formula & symmetry & system & functional & remark & result \\
\hline
GaAl3P3As & R3m & on the lattice of GaAl3P3Sb & PBEsol & doubtful & effective mass of electrons 0.33 m_e \\
Mg4ZnS5 & R3m & on the lattice of Mg4ZnSe5 & PET-OMAD-S (machine-learned potential) & - & C$_{44}$ 17.21 GPa; VRH Poisson's ratio 0.241; polycrystalline longitudinal sound velocity 5.264 km/s; polycrystalline shear wave velocity 3.076 km/s; Debye temperature from elastic constants 345.8 K \\
Hf$_9$Ni$_{11}$ & I4/m & - & HSE12s & - & density of states within about 0.4 eV of the Fermi energy 0.461 states/eV per atom \\
C$_7$H$_6$Cl$_4$N$_2$O$_2$ & Cc & at 2 GPa & rVV10 & - & effective mass of electrons 2.79 m_e \\
Ir2PtMn & Pmmm & - & HSE06 & doubtful: it includes the strain energy of another functional's geometry & formation energy -0.07 eV per atom \\
Hf$_6$InBi & Pm$\bar{3}$ & - & r2SCAN+rVV10 & doubtful: it includes the strain energy of another functional's geometry & formation energy -0.11 eV per atom \\
Pt$_2$NiPdO$_8$ & P$\bar{1}$ & - & r2SCAN+rVV10 & doubtful & effective mass of electrons 1.85 m_e \\
Al2TeSe & - & sheet & r²SCAN & - & average in-plane Young's modulus Y$_{2D}$ 68.14 N/m \\